{"formula": "the product complex of the gas-phase protolysis Rh(CH2CHCHCH2)Cp + PH3 → Rh(CH2CHCHCH2)(PH2) + CpH", "case": "singlet", "xc": "PBE0-D3(BJ)//ωB97X-D3(BJ)", "remark": "not checked against measurements", "ΔH_298 with respect to the isolated reactants [kJ/mol]": 18.6}
{"formula": "surface reaction HCOOH* → COOH* + H* over Rh(211) in the presence of 1.7 adsorbed acac groups per nm²", "case": "1.78 nm² cell, acac: acetylacetonate", "xc": "harmonic transition-state theory on r2SCAN+rVV10//rev-vdW-DF2", "remark": "the same calculation in rev-vdW-DF2 missed its lab check on clean surfaces' barriers; any barrier to entering the layer is left out; no saddle, as the path falls straight to the products; the slab's lower magnetic state isn't used", "log10 of the reactive uptake coefficient at 300 °C, excluding site blocking by the layer": 0.0}
{"formula": "a-InGaZnO4 (cooling rate 270 K/ps)", "case": "O atom (neighbours Ga at 1.85 Å (which has 4 O), Ga at 1.89 Å (4 O), In at 2.09 Å (5 O)), defect-free, quenched sample 6, 1 eV broadening, energy scale calibrated to ZnO's measured peak", "xc": "LAK with a full core hole on r2SCAN geometries", "remark": "such values missed their lab check; a learned potential made the glass", "O K-edge XANES onset energy at σ = 0.25 Mb [eV]": 532.41, "O K-edge XAS intensity-weighted average energy (IWAE, 528–548 eV) [eV]": 538.78, "X-ray absorption peak energy Ep (O K edge, 1st of 3 peaks) [eV]": 534.5, "O K-edge absorption peak energy (2nd of 3 peaks) [eV]": 542.2, "O K-edge absorption peak energy (3rd of 3 peaks) [eV]": 544.0}
{"formula": "Hf(CpH)(NH2)Cp adsorbed on Hf/N-terminated HfN(100)", "xc": "optB88-vdW//rev-vdW-DF2", "remark": "the same calculation in rev-vdW-DF2 missed its lab check", "energy of formation from Hf(s), CH4(g), NH3(g) and H2(g) [eV]": 6.98}
{"formula": "disilicon dinitride oxide", "case": "N primary knock-on atom (PKA), sinoite structure, axes c < b < a, bonded to 3 Si, 200-atom cell at 0 K, kicked along [-0.17 1 -0.64], 54° from pointing at a bonded neighbour, on a line that passes 1.4 Å from the Si atom 1.0 Å ahead, one trajectory after a recoil of 17.2 eV", "xc": "r2SCAN molecular dynamics", "potential energy relative to the perfect crystal at 27.66 fs [eV]": 11.94, "potential energy relative to the perfect crystal at 39.22 fs [eV]": 13.57, "potential energy relative to the perfect crystal at 58.4 fs [eV]": 14.31, "potential energy relative to the perfect crystal at 86.47 fs [eV]": 13.67, "potential energy relative to the perfect crystal at 132.08 fs [eV]": 12.81, "potential energy relative to the perfect crystal at 195.24 fs [eV]": 12.04}
{"formula": "the reaction HI* → H* + I* on Mo(321) precovered with 6.3 I per nm²", "case": "1.11 nm² cell", "xc": "rev-vdW-DF2", "remark": "not checked against measurements; an adsorbed state may be short-lived", "reaction energy with each species adsorbed separately [eV]": -1.86}
{"formula": "CHCC(a) → CCC(a) + H(a) on CoSi2(110)-Co/Si", "xc": "r2SCAN+rVV10//rev-vdW-DF2", "remark": "not checked against measurements", "reaction energy with each species adsorbed separately [eV]": 0.82}
{"formula": "TiRu", "sg": "Pm-3m", "case": "Cl interstitial, most stable site, Cl next to 2 Ru and 4 Ti", "xc": "r2SCAN", "shortest Cl-Ru interatomic distance [Å]": 2.10, "shortest Cl-Ti interatomic distance [Å]": 2.28, "distance between the Cl atom and the closest Ru site of the perfect lattice [Å]": 1.53}
{"formula": "a-GaZnO (Ga:Zn = 2:1)", "case": "O atom (bonded to 1 Ga and 2 Zn; 2.99 Å from the defect) at an O vacancy holding one H (charge -1; as H on metal; the missing O was bonded to 2 Ga and 1 Zn; nearest metals Ga at 1.6 Å, Zn at 1.8 Å, Ga at 3.1 Å, Zn at 3.4 Å and Ga at 3.5 Å)", "xc": "HSE06 on r2SCAN geometries", "remark": "such values missed their lab check; a learned potential made the glass; metals trap two of the electrons", "¹⁷O quadrupolar coupling constant C_Q [MHz]": 5.20}
{"formula": "bare bixbyite Y2O3(111)", "case": "ligand transfer O* + NbCl5 → O-NbCl4* + Cl*, which hands Cl to a top Y atom (originally bonded to 5 O), 1.94 nm² cell", "xc": "HSE06-D3(BJ)//r2SCAN+rVV10", "remark": "not checked against measurements; a higher saddle may lie on the way; the ligand ends on another atom", "activation energy Ea, referenced to the adsorbed state [eV]": 1.57, "transition-state energy vs. reactants at infinite separation [eV]": -2.84, "reverse barrier [eV]": 1.81}
{"formula": "fluorinated wurtzite ZnO (0001) surface carrying 5.6 bridging F atoms per nm²", "case": "etch step *ZnF + HCl(g) → *ZnF-Cl + H (on 1 F), where Cl is shared with Zn (HCl splitting its H-Cl bond), at a site with one Zn that starts bonded to O at 1.93, O at 1.93, O at 1.94 and F at 2.07 Å, 1.08 nm² cell", "xc": "RPBE//r2SCAN+rVV10", "remark": "not checked against measurements; other bonds change too; the polar slab has an unscreened field", "energy of the same dissociation from the separated reactants to its lowest product found, which may be bonded otherwise than in the equation [eV]": -0.66}
{"formula": "H transfer from adsorbed CH3CHCH to the Ni/Si-terminated NiSi(010) surface (unit cell with b < a < c) to give CH3CCH* and H*", "xc": "r2SCAN+rVV10//rev-vdW-DF2", "remark": "not checked against measurements", "reaction energy with each species adsorbed separately [eV]": -0.22}